Calculated properties

An In atom (bonded to 5 O; 3.14 Å from the defect) at interstitial H (charge -1; as H on metal; nearest metals In at 1.7 Å, In at 2.4 Å, In at 3.1 Å, Zn at 3.3 Å and Zn at 3.6 Å) in non-crystalline In–Ga–Zn oxide with [In]:[Ga]:[Zn] = 4:2:3 was studied in LAK on r2SCAN geometries (remark: such values missed their lab check, which had only other elements; a learned potential made the glass; usually not the lowest form at this charge; the sign means little, as η is near 1), where its quadrupole coupling C_Q of ¹¹⁵In equals -311 MHz.